Task: estimate the r²SCAN+rVV10 result for a slab model of the orthorhombic Pca21 Hf0.5Zr0.5O2 (001) surface (free-standing, 6 cation layers) (polar axis c, Hf and Zr in alternate planes, at +1.5% biaxial strain, with 1 × (OH⁻ added on the positive face and H⁺ added on the negative face) per 27 Å² cell) (remark: not checked against measurements; sensitive to the arrangement of H; the k-mesh can miss a band edge).
Answer: ionization energy (IE) of the surface toward which the polarization points 6.66 eV, VBM depth below the vacuum level of the negative polar face 6.31 eV, electron affinity (positive polarization face) 2.63 eV, depth of the conduction band minimum below the vacuum level of the negative polar face 2.28 eV and calculated bandgap (counting any surface states) 4.03 eV

Q: What does LAK on r²SCAN geometries give for a Zn atom (bonded to 5 O; to 4 O without the defect; 3.00 Å from the defect) at interstitial H (charge -1; as a hydroxyl; nearest metals Zn at 2.3 Å, Zn at 2.4 Å, Zn at 2.5 Å, In at 2.5 Å and Zn at 2.7 Å) in a-InGaZnO (In:Ga:Zn = 2:1:3) (remark: such values missed their lab check; a learned potential made the glass; it may ionize in a larger cell; metals trap two of the electrons, and in HSE06 such forms are almost never as stable as charge +1; includes a lasting rearrangement of the glass; the sign means little, as η is near 1)?
A: The ⁶⁷Zn quadrupolar coupling constant C_Q is 14.6 MHz.

Task: estimate the rev-vdW-DF2 result for CpH adsorbed on Ir(111) (remark: this method missed its lab check).
Answer: energy of adsorption (negative = exothermic) -2.48 eV and formation energy referenced to gas-phase CH4 and H2 3.52 eV

Q: What does r2SCAN give for regular Si-O bond near the a-HfO2/a-SiO2 interface (1.3 Å into the amorphous SiO2 from interface 1, total charge 0, reaction: Si-O + H2 → Si-H + H-O) (remark: one path at one site in one model; not checked against measurements)?
A: The activation barrier in the forward direction is 3.96 eV.

Task: estimate the optB88-vdW//r²SCAN+rVV10 result for MoCl5 adsorbed on a full inhibitor layer of butanethiol (bound by BuSH → C4H9S* + ½ H2; 5.6 per nm²), less one molecule per cell, on pristine TiN(100) (1.78 nm² cell) (remark: not checked against measurements; the adsorbed precursor is ionized, so this holds only at about one per cell; the reference layer relaxed to a lower form).
Answer: adsorption energy of the intact molecule, negative when bound -1.15 eV

Q: What does LAK on r²SCAN geometries give for an O atom (bonded to 3 In and 1 Zn; 3.25 Å from the defect) at an O vacancy holding two H (charge +2; as one H on metal and a hydroxyl; the missing O was bonded to 3 In and 1 Ga; nearest metals Ga at 1.9 Å, In at 2.3 Å, In at 2.4 Å, In at 2.6 Å and In at 3.5 Å) in low-density a-InGaZnO4 model with ρ = 5.53 g·cm⁻³ (remark: such values missed their lab check; a learned potential made the glass; includes a lasting rearrangement of the glass)?
A: The ¹⁷O quadrupole coupling constant (C_Q) is -1.51 MHz.

Q: What does CCSD(T)//PBE0-D3(BJ) give for the gas-phase reaction TaCl4(OH) → TaCl3(OH) + Cl?
A: The bond strength as the dissociation enthalpy at T = 298 K is 367.8 kJ mol⁻¹.

Task: estimate the PBEsol result for N_O in a stack of (010)-oriented m-HfO2 between (001)-oriented TiN electrodes (2.1 Å from the electrode's outer plane at interface 1, at a site bonded to 3 Hf + 1 Ti, 9.4×10¹³ per cm²) (remark: one site in one model; includes another atom's leaving its site).
Answer: Bader charge transfer from defect to electrode, in electrons gained by the electrode -0.33 and atoms-in-molecules (AIM) net charge on the nitrogen atom -1.49 e

Q: What does r2SCAN give for interstitial Ti in monoclinic HfO2 in P21/c (charge +4)?
A: The atoms-in-molecules (AIM) charge of one oxygen atom 3.9 Å from the defect's center is -1.33 e and the atoms-in-molecules (AIM) charge of one oxygen atom 4.4 Å from the defect's center is -1.30 e.

Task: estimate the CCSD(T)//ωB97X-D3(BJ) result for the IrClBr2 + Cl⁻ channel of DEA to gaseous IrCl2Br2 (remark: not checked against measurements; a ground state's spin is unsure).
Answer: thermodynamic threshold (T = 0 K) -1.35 eV

Task: estimate the HSE06 result for a C substitutional on N in beta-Si3N4 (charge 0, spin 1/2, on the N site with 3 Si at a mean 1.73 Å, about C3h symmetry, nucleus: Si with 4 N at 1.73 to 1.74 Å, 3.38 Å from the atom with the most spin, mean of 6 alike) (remark: the isotropic part lacks core polarization).
Answer: isotropic part of the ²⁹Si hyperfine tensor 1.51 MHz and b(²⁹Si) (A∥ = a + 2b) -0.53 MHz

Task: estimate the CCSD(T)//ωB97X-D3(BJ) result for gaseous TiBr (name: titanium monobromide).
Answer: vertical ionization energy 7.02 eV

Q: What does HSE06//r²SCAN+rVV10 give for the removal of one surface atom as SiCl(g) on OH-terminated 4H-SiC(0001) (one OH per surface Si) with 1.0 OH/nm² replaced by Cl (0.98 nm² cell) (remark: not checked against measurements; an upper bound; on the hexagonally stacked one of this polytype's two terraces; the starting surface has a lower form)?
A: The ΔE_removal at the most favorable site found, with any ligands drawn from the surface is 9.10 eV.

Q: What does r²SCAN ΔSCF on r²SCAN+rVV10 geometries give for an O atom (in Cl3HOTa; bonded to H and Ta; accepting an H bond from O) of the adsorbed product of the step O-TaCl4* + H2O → O-TaCl3(OH)* + HCl (earlier: TaCl5 binds at O-H and loses Cl as HCl) on low-cristobalite SiO2 (101) facet terminated by single silanols at 4.9/nm² (coverage 0.61 per nm²) (remark: not checked against measurements; the product may have lower forms)?
A: The oxygen 1s core-electron binding energy shift (ΔCEBE) from O bonded to 2 H in gaseous H2O is -1.63 eV, the initial-state part of BE(O 1s) − BE(1s of O bonded to 2 H in H2O gas) is 1.35 eV and the screening term in ΔE_B(O 1s) relative to O bound to 2 H in H2O(g) is -2.98 eV.

Q: What does HSE06 ΔSCF on r²SCAN+rVV10 geometries give for a Si atom (in H8NSi3; bonded to 3 H and N; Si-N 1.75 Å) of reacted trisilylamine (split into H8NSi3 (on Ge) and H (on Ge)) on clean Ge(100)-p(2×2) with buckled dimers (coverage 0.78 per nm²) (remark: not checked against measurements; other products may be lower)?
A: The Si 2p3/2 CLS (reference: Si bonded to 3 H and N in SiH3(NSi2H6) gas) is -1.04 eV.

Task: estimate the r²SCAN with HSE06 band edges result for a Cl substitutional on O in c-In2O3 (with the pure elements as reservoirs) (remark: not converged with the cell's size; not checked against measurements).
Answer: midgap formation energy 1.31 eV and q minimizing the formation energy E_f(q) at E_F = E_g/2 above the VBM 1 e

Q: What does scalar-relativistic r²SCAN give for an isolated pair of neutral Li and Cl atoms (lowest electronic state found, classical scattering by the repulsive part of the potential, Li striking Cl at rest, by laboratory energy) (remark: not checked against measurements)?
A: The elastic stopping cross section at 120 eV is 48.9 eV Å², the elastic stopping cross section at 359 eV is 68.1 eV Å², the elastic stopping cross section at 1196 eV is 85.0 eV Å² and the elastic stopping cross section at 3587 eV is 80.1 eV Å².

Q: What does rev-vdW-DF2//r²SCAN+rVV10 give for H2 adsorbed on Si(100)-(2×1), with one H on each dimer atom, carrying the product of Mo(CO)6 → Mo(CO)5* + CO (1.18 nm² cell) (remark: not checked against measurements)?
A: The adsorption energy of the intact molecule, negative when bound is -0.07 eV.

Q: What does ωB97M-V//ωB97X-D3(BJ) give for the dissociation of PH(NH2)⁺ into PH⁺ and NH2 in the gas phase (remark: not checked against measurements)?
A: The ΔE_diss(0 K) is 6.07 eV.

Q: What does LAK ΔSCF on r²SCAN geometries give for a Ga atom (neighbours O at 1.88, 1.91, 2.04 and 2.07 Å; H at 1.59 Å; nearest metal Ga at 2.90 Å; 1.58 Å from the defect) at an O vacancy holding one H (charge -1; as H on metal; the missing O was bonded to 3 Ga; nearest metals Ga at 1.5 Å, Ga at 1.7 Å, Ga at 1.9 Å, Ga at 3.3 Å and Ga at 3.5 Å) in amorphous ternary oxide containing gallium and zinc in a mole ratio of 5 to 1 (remark: not checked against measurements; a learned potential made the glass; metals trap two of the electrons, and in HSE06 such forms are almost never as stable as charge +1; without the cell's charged background, about 0.2 eV higher per unit of positive charge)?
A: The ΔE_B(Ga 2p) with respect to the pristine-film Ga average is -0.31 eV.

Q: What does RPBE give for a lone Ir ad-atom on Ta(110) (remark: the same calculation in r2SCAN+rVV10 missed its lab check on barriers)?
A: The hopping diffusion barrier E_hop along the lowest-barrier direction is 0.748 eV.

Task: estimate the LAK on r²SCAN geometries result for an H atom (neighbours Ga at 1.53 Å (which has 3 O); nearest O at 2.42 and 2.52 Å) at an O vacancy holding two H (charge 0; as two H on metals; the missing O was bonded to 1 In and 2 Ga; nearest metals Ga at 1.8 Å, In at 2.2 Å, Ga at 2.5 Å, Ga at 2.9 Å and Ga at 3.5 Å) in amorphous ternary oxide containing indium and gallium in a mole ratio of 3 to 1 (remark: such values missed their lab check, which had only other elements; a learned potential made the glass).
Answer: NQCC C_Q for ²H 0.082 MHz and quadrupole asymmetry parameter η 0.08

Q: What does r²SCAN+rVV10 give for a 4-atom Zn cluster on W(110) (unreacted with the surface) (remark: this method missed its lab check)?
A: The energy of the heaped or upright form less the flat-lying form is 1.26 eV.

Q: What does harmonic transition-state theory on optB88-vdW//rev-vdW-DF2 give for the reaction Mo(PhMe)2* + O* → Mo(cyclo[C(CH2)CHCHCHCHCH])(PhMe)* + OH* on Mo(110) (remark: the same calculation in rev-vdW-DF2 missed its lab check on barriers)?
A: The log10 of the forward rate constant in site⁻¹ s⁻¹ at 200 °C and unit coverages is -0.3, the log10 of the forward rate constant in site⁻¹ s⁻¹ at 300 °C and unit coverages is 1.9, the log10 of the forward rate constant in site⁻¹ s⁻¹ at 400 °C and unit coverages is 3.5 and the log10 k_b (s⁻¹ per site, unit coverages) at 300 °C is -16.0.